DFT results

[RPBE] diffusion of nitrogen along the Σ5 (310)[001] symmetrical tilt grain boundary in body-centered cubic tungsten (remark: the same calculation in r2SCAN missed its lab check): ΔE_seg (reference: most stable solute site in bulk W, negative = segregation favored) = -2.27 eV